{"formula": "TiF4 surface species on the silicon termination of C54-TiSi2(111) with CH3 preadsorbed at an areal density of 8.8 nm⁻²", "case": "surface cell area 1.36 nm²", "xc": "rev-vdW-DF2", "remark": "the surface itself rearranges; may include a further rebuilding of the surface", "maximum Ti-F bond length within the adsorbate [Å]": 1.78}